DFT results

[r2SCAN + Boltzmann transport] Rh3W [#194] (remark: this method missed its lab check): phonon-limited electrical resistivity along a at 373 K = 29.2 μΩ cm, electrical resistivity due to phonon scattering at 373 K, current along c = 24.0 μΩ cm, directionally averaged electron-phonon resistivity at 373 K = 27.2 μΩ cm